Simulation summary

Within PBE0, Sn3Ge3Se2Te4 (Cm, No. 8) (at a pressure of 6 GPa) is found to have a calculated band gap of 0.50 eV.
Within DFT-PBEsol, the barium strontium calcium oxide BaSr2CaO4 (Cmmm, No. 65) is found to have a transverse speed of sound in a polycrystal of 3.242 km/s and an elastic Debye temperature of 418.2 K.
Within rVV10, CaMgAsCl (R-3m, No. 166) is found to have a calculated smallest direct gap of 2.160 eV.
Mg2CoO3 (P-3m1) was studied in MACE-MPA-0 (machine-learned potential), where its highest zone-centre vibration of the computed cell equals 541.2 cm⁻¹.
the silver zinc lead telluride Ag2ZnPbTe4 (I-4, No. 82) was studied in DFT-PBEsol, where its volume equals 31.9 Å³ per atom.
Within TM, HfSeH2 (R3m, No. 160) is found to have a calculated band gap of 0.73 eV.
Within DFT-r2SCAN, InBi (P4/nmm) (+1.5% shear strain between [100] and [001]) (remark: doubtful: it relaxed to a cell whose proportions differ from the given one's by over 8%) is found to have a lowest optical phonon at the zone centre (negative if imaginary) of 40.96 cm⁻¹.
Within MACE-MPA-0 (machine-learned potential), the Ti-Ta-Sn compound Ti2TaSn (Cmcm, No. 63) is found to have a volume of 17.9 Å³ per atom.
Within BEEF-vdW, Mg3HgIr2Cu6 (R3m) is found to have a volume of 15.5 Å³ per atom.
the Au-Ag compound AuAg (P-3m1, No. 164) was studied in DFT-PBEsol, where its formation energy equals -0.02 eV per atom. In the lab, Ag0.5Au0.5 (alloy, Fm-3m) shows a formation enthalpy of -0.95 kcal/mol (solid solution).
Within DFT-PBEsol, LiAgZnGeTe4 (I-4, No. 82) is found to have a shear modulus (Hill average) of 13.79 GPa, a Young's modulus (Hill average) of 36.92 GPa, a highest zone-centre vibration of the computed cell of 354.8 cm⁻¹, an energy of mixing from Li2ZnGeTe4 and Ag2ZnGeTe4 in the I-42m structure of -1.760 meV/atom, a Poisson's ratio (Hill average) of 0.339 and a longitudinal speed of sound in a polycrystal of 3.225 km/s.
the calcium iron lead oxide Ca3Fe2PbO9 (P-3m1, No. 164) (lattice fixed to that of Ba3Fe2PbO9) was studied in mBEEF, where its net magnetic moment equals 0.53 μB per atom.